First-principles data

SnGeSb4Se4Te4 (space group Cm), sheet, 1 layer by r2SCAN+rVV10 (remark: doubtful) → electron affinity 4.81 eV